Calculated properties

TiSi2 (Fddd), C on Si's site, with a the shortest axis and c the longest | r2SCAN (remark: not checked against measurements; only metastable, as the same atoms are lower as a pair) | formation energy relative to the most stable C site in the extreme Si-rich limit, where a native defect has zero formation energy 2.36 eV
NbSi2 (niobium disilicide) (#180), C replacing Si | RPBE (remark: not checked against measurements) | formation energy relative to the most stable C site in the extreme Si-rich limit, where a native defect has zero formation energy 2.27 eV